Calculated properties

At the harmonic transition-state theory on RPBE//rev-vdW-DF2 level, *MoOCl<sub>4</sub> + *B → *MoOCl<sub>3</sub> + *BCl on Mo(321) (remark: a much lower path may exist; only an estimate, as no saddle converged; further bonds break past the saddle) shows a log10 k<sub>fwd</sub> (s⁻¹ per site, unit coverages) at 200 °C of -5.8, a log10 k<sub>fwd</sub> (s⁻¹ per site, unit coverages) at 300 °C of -2.6, a log10 k<sub>fwd</sub> (s⁻¹ per site, unit coverages) at 400 °C of -0.3 and a log10 of the backward rate constant in site⁻¹ s⁻¹ at 300 °C and unit coverages of -11.2.
According to optB88-vdW//r²SCAN+rVV10, the reaction [CHO2]* + Mo(CO)6 → [CHO2]Mo(CO)5* + CO at a full inhibitor layer of HCOOH (bound by HCOOH + NH2* → CHO2* + NH3; 4.3 per nm²) on amorphous Si<sub>3</sub>N<sub>4</sub> film surface with NH<sub>2</sub> and NH site densities of 4.3 and 4.3 nm⁻², respectively (1.16 nm² cell) (remark: not checked against measurements; its edge-sharing tetrahedra may be unusually reactive; one patch of a glass that a learned potential made; the separated products may be too high; the slab has a lower form) has a net reaction energy with reactants and products at infinite separation of 0.38 eV.
At the r²SCAN on r²SCAN+rVV10 geometries level, a surface O atom (bonded to H and Al, and to Sn of the adsorbate; donating an H bond to O; 0.7 Å above the adsorbate-free surface's top heavy atom) beside intact adsorbed SnF4 on hydroxyl-covered (0001) face of alpha-Al<sub>2</sub>O<sub>3</sub> bearing 15.3 bridged OH groups per square nanometre (coverage 0.73 per nm²) (remark: at best metastable, as a reacted form is lower; a bond of the surface opens) shows a ground-state q<sub>Bader</sub>(O) of -1.39 e and a Bader charge of O with the core hole (hole charge included) of -0.86 e.
According to PBE0-D3(BJ), the gas-phase reaction Al(Me-amd)3 → Al(Me-amd)2 + Me-amd (Me-amd: N,N'-dimethylacetamidinato) (remark: not checked against measurements) has a reaction enthalpy for bond cleavage at 298 K of 440.0 kJ mol⁻¹ and a reaction entropy at 298 K and 1 bar of 195 J/(mol K).
At the r²SCAN with semicore states level, an O atom (bonded to 2 Ga and 2 Zn at 1.85 to 2.12 Å) in amorphous mixed oxide of indium, gallium and zinc in the atomic proportions 2:1:1 (defect-free, quenched sample 7) (remark: such values missed their lab check; a learned potential made the glass) shows a ¹⁷O quadrupole coupling C_Q (eQV_zz/h) of -3.19 MHz.
According to transition-state theory on PBE0-D3(BJ), the gas-phase reaction As(NMe2)3 + H2O → As(NMe2)2(OH) + HNMe2 (remark: not checked against measurements; the barrier from the reactants' complex may be much higher) has a common logarithm of the pseudo-unimolecular rate constant in s⁻¹ at 200 °C with the co-reactant at 100 Pa of -5.5, a common logarithm of the pseudo-unimolecular rate constant in s⁻¹ at 300 °C with the co-reactant at 100 Pa of -4.2 and a common logarithm of the pseudo-unimolecular rate constant in s⁻¹ at 400 °C with the co-reactant at 100 Pa of -3.2.
According to RPBE, a single Mo adatom at an A step (with a square microfacet) of Ir(111) (remark: the same calculation in r2SCAN+rVV10 missed its lab check on metal adatoms) has an atomic adsorption energy at the ascending step edge, relative to the free atom (negative if bound) of -6.001 eV.
At the r2SCAN level, orthorhombic MoB (remark: not checked against measurements) shows a ballistic-limit conductance per cross-sectional area, current crossing the (001) plane of 1.23 ×10¹⁵ S/m², a ballistic-limit conductance per cross-sectional area, current crossing the (100) plane of 0.906 ×10¹⁵ S/m², a ballistic-limit conductance per cross-sectional area, current crossing the (010) plane of 0.975 ×10¹⁵ S/m², a ballistic-limit conductance per cross-sectional area, current crossing the (110) plane of 0.925 ×10¹⁵ S/m², a ballistic-limit conductance per cross-sectional area, current crossing the (101) plane of 1.05 ×10¹⁵ S/m² and a ballistic-limit conductance per cross-sectional area, current crossing the (011) plane of 1.19 ×10¹⁵ S/m².